According to r²SCAN with HSE06 band edges, Al in an interstitial position (Al(i)) in dysprosia (space group Ia-3, No. 206) (remark: further charges may be stable) has a unpaired electrons (charge +3) of 0.00 and a unpaired electrons (charge +2) of 1.